Calculated properties

Task: estimate the r²SCAN+U result for Cr2O3(AsO4) (P1) (element: Li).
Answer: average binding energy of interstitial Li 4.14 eV per atom, average Li intercalation voltage 4.14 V, volumetric strain ΔV/V0 due to filling with Li -2.6 %, lithium uptake in atoms per formula unit 1 and energy of the Li-filled structure relative to competing phases 46 meV per atom

Task: estimate the r2SCAN result for Zr2Pd3GaSb (R3m, No. 160).
Answer: magnetic moment 0.00 μB per atom

Q: What does r2SCAN give for EuRh2H4 (I4_1/a, No. 88)?
A: The volume per atom is 10.2 Å³ per atom.

Q: What does HSE06+D3 give for CrAt3 (R-3)?
A: The maximum local magnetic moment is 3.31 μ_B, the magnetization is 0.25 T and the energy of the lowest non-ferromagnetic order relative to the ferromagnetic state is 7 meV per magnetic atom.

Q: What does r2SCAN give for CaH(BH4) (Pmn2_1, No. 31)?
A: The E_f is -0.42 eV per atom.

Task: estimate the PBE result for half-Heusler ZrCoSb.
Answer: D_calc 7.97 g/cm^3 and E_coh per atom 5.39 eV per atom

Task: estimate the HSE06 result for PbMn2O3(CO3) (R3, No. 146).
Answer: Eg (HSE06) 1.75 eV

Q: What does r2SCAN give for Ti3VC2N2 (R-3m)?
A: The bulk elastic modulus is 292 GPa.

Q: What does r²SCAN+U give for Sr2FeSnO6 (I4/m, No. 87)?
A: The volume per atom is 12.4 Å³ per atom.

Q: What does r2SCAN give for Ba2(BO3)(NO3) (Pmm2)?
A: The E_f is -2.10 eV per atom.

Task: estimate the PBE result for Ca4GdMg4 (I4/mmm, No. 139).
Answer: E_f -0.08 eV per atom

Q: What does r²SCAN+rVV10 give for CsCd4As3 (R-3m, No. 166)?
A: The magnetic moment is 0.00 μB per atom.

Q: What does r2SCAN give for Fe7Co4Si5 (P-43m, No. 215)?
A: The magnetic moment is 1.00 μB per atom.

Q: What does HSE06 give for NaPO3 (C2/c, No. 15)?
A: The calculated smallest direct gap is 7.23 eV.

Task: estimate the r²SCAN+rVV10 result for (NO2)VF6 (Cmmm).
Answer: D_calc 2.93 g/cm^3, formation energy ΔEcp relative to the most competing phases -64 meV per atom and E_coh per atom 4.12 eV per atom

Q: What does r2SCAN give for Li2AuAs (P3_121, No. 152)?
A: The volume per atom is 18.2 Å³ per atom.